Calculations on In substituting for Cd (In_Cd) in Cd7MgTe8 in F-43m, cubic with a hydrogen-like model (on r2SCAN+rVV10's band mass) (remark: a hydrogen-like estimate) yield a defect's deepest level by HSE06, from the nearer band edge of 0.02 eV and a In's donor level below the conduction-band bottom, by HSE06 of 0.02 eV. With r2SCAN, we obtain for Al3Sc2 in Fdd2, orthorhombic a density of 2.95 g/cm³, an energy above competing phases of 58 meV/atom, a cohesive energy of 4.22 eV/atom and a states at Fermi level of 0.72 per eV per atom. With r2SCAN, we obtain for Sm2GeO2(BO3)2 in C2/c (remark: 4f moments left out) a magnetic moment of 0.00 μB per atom. Calculations on GaCo3Fe2 in P-3m1, trigonal with r2SCAN yield a root-mean-square Fermi velocity of 8.06 10⁵ m/s, a plasma frequency along a of 5.62 eV, a plasma frequency along b of 5.62 eV and a plasma frequency along c of 4.85 eV. Calculations on Li substituting for Mg (Li_Mg) in magnesium orthovanadate in Cmce, orthorhombic with the study of a defect (r2SCAN, along one configuration coordinate) yield a defect's Huang-Rhys factor of 15.1 and a room-temperature width of the acceptor's emission band of 0.74 eV. Calculations on BaSiF6 in R-3m with an estimate of Ce³⁺'s light (r2SCAN+U ΔSCF and a learned potential's force constants, scaled to measurement) yield an estimated energy of Ce³⁺'s 5d-4f emission of 5.15 eV. With r2SCAN+rVV10, we obtain for Ti3SiN in Cmcm, orthorhombic a magnetic moment of 0.00 μB per atom. Calculations on Ta7AuBa8O16N8 in P4mm, tetragonal with r2SCAN yield a volume of 14.2 Å³ per atom. With r2SCAN+rVV10, we obtain for Be2MgTe3 in Cmc2_1, orthorhombic a magnetic moment of 0.00 μB per atom. With r2SCAN, we obtain for the (10-1) facet of FeCs3O3 in P2_1/c, monoclinic (remark: perhaps lowered by a distortion) a surface energy of 0.35 J/m². With r2SCAN, we obtain for RhBe16Sn15As32 in P2 a bulk modulus of 69 GPa. With r2SCAN, we obtain for Re3Ni in Pm-3m a magnetic moment of 0.00 μB per atom.